Simulation summary

According to PBE0, InHF₂ in P4/mmm, tetragonal has a calculated band gap of 3.11 eV.